We ran transition-state theory on r2SCAN+rVV10 on the reaction OH* + BuSH → SBu* + H2O (BuSH = butanethiol) on model of the native oxide film on cobalt, wurtzite CoO(0001) with bridging OH at a surface density of 5.7 nm⁻² (1.40 nm² cell, gas at 10 Pa) (remark: not checked against measurements) and found that its Arrhenius activation energy of the gaseous product's desorption step, 250 °C is 0.73 eV, its base-10 logarithm of the Arrhenius A factor for release of the gaseous product from the surface, in s⁻¹, at 250 °C is 16.1 and its decadic logarithm of the rate constant for release of the gaseous product from the surface in s⁻¹ at 250 °C is 9.0.